- Gd8Si4O19 (P1): DFT-r2SCAN calculated band gap Eg 2.70 eV
- TiV2MoO10 (P21): r2SCAN+rVV10 ρ 3.22 g/cm3, signed distance to the hull of all other phases (positive above) 20 meV/atom, cohesive energy per atom 6.08 eV/atom
- BTe (C2/m): DFT-r2SCAN ρ 5.13 g/cm3, signed distance to the hull of all other phases (positive above) 101 meV/atom, cohesive energy per atom 4.13 eV/atom
- SmScS3 (Pnma): DFT-r2SCAN atomic volume 21.9 Å³/atom
- (001) α-lanthanum metaborate surface: DFT-r2SCAN semilocal ionization energy 6.88 eV, semi-local DFT electron affinity (EA) 1.45 eV
- Be2PoTe (Pna21): r2SCAN, harmonic lowest Γ-point optical phonon frequency (r2SCAN, negative if imaginary) 57 1/cm, highest Γ-point phonon frequency without LO-TO splitting (r2SCAN) 488 1/cm, lowest phonon frequency at cell-doubling wave vectors from r2SCAN (negative values denote imaginary modes) 45 1/cm, largest imaginary phonon frequency (r2SCAN, given as negative, 0 if none) 0 1/cm, upper limit of the r2SCAN phonon spectrum 508 1/cm, mean vibrational frequency from the r²SCAN functional 263 1/cm
- NaWO3 (Pnma): DFT-HSE06 calculated band gap Eg 0.00 eV
- purple plague (AuAl2), spin-restricted: DFT-r2SCAN ρ 7.70 g/cm3, cohesive energy per atom 4.01 eV/atom, N(EF) 0.293 per eV per atom [measured: AuAl2 (fcc, Fm-3m): density = 7.71 g/cm³ (X-ray density from lattice constant)]